Computed values

Compound, Symmetry, Functional, Remark, Result
CoNi3N, Pm-3m, r²SCAN, -, maximum magnetic moment on an individual atom 2.07 μ_B; magnetization 0.72 T; spin polarization ratio at the Fermi energy (absolute value) 69 %; E(lowest non-FM order) − E(FM) 104 meV per magnetic atom
C15 TiCo2, Fd-3m, r²SCAN, -, maximum magnetic moment on an individual atom 1.54 μ_B; magnetization 0.64 T; spin polarization ratio at the Fermi energy (absolute value) 18 %
Li3FeF6, Fm-3m, r2SCAN+U, -, maximum magnetic moment on an individual atom 4.06 μ_B; magnetization 0.00 T; E(lowest non-FM order) − E(FM) -2 meV per magnetic atom
Fe3InN, Pm-3m, r²SCAN, -, maximum magnetic moment on an individual atom 2.29 μ_B; magnetization 0.00 T; spin polarization ratio at the Fermi energy (absolute value) 0.0 %; E(lowest non-FM order) − E(FM) -14 meV per magnetic atom
Hg2TaVS4, R3m, GGA-PBEsol, the magnetic order is undecided, maximum magnetic moment on an individual atom 0.19 μ_B; magnetization 0.02 T; spin polarization ratio at the Fermi energy (absolute value) 1 %; E(lowest non-FM order) − E(FM) 2 meV per magnetic atom
Li3NiUO5, Cm, r²SCAN, -, maximum magnetic moment on an individual atom 1.58 μ_B; magnetization 0.00 T; E(lowest non-FM order) − E(FM) -32 meV per magnetic atom
VP4, C2/c, r²SCAN, -, maximum magnetic moment on an individual atom 1.62 μ_B; magnetization 0.00 T; E(lowest non-FM order) − E(FM) -145 meV per magnetic atom
LaCrF6, R-3, GGA-PBEsol, the magnetic order is undecided, maximum magnetic moment on an individual atom 2.32 μ_B; magnetization 0.00 T; E(lowest non-FM order) − E(FM) 0.0 meV per magnetic atom